Calculated properties

Within HSEsol+SOC, a neutral N vacancy defect (site 3 of 3) in W3Ti2N5 (P-6m2) (40 atoms/cell) is found to have a density of states within about 0.4 eV of the Fermi level of 0.219 states/eV per atom.
An Al dopant on a Cu site (next to 4 Cu and 8 Rh) in Cu5Rh4 (I4/mmm) (1 in every 15 substituted) was studied in PBEsol, where its substitution energy equals -1.77 eV.
The (100) surface of BaO4 (C2/c) (4.9 Å film) was studied in mBEEF, where its ionization potential equals 4.76 eV.
Within r2SCAN, a (110) slab of CrScO4 (I4_1/amd) (4.8-Å-thick slab) is found to have a largest spin moment on one atom of 0.817 μB.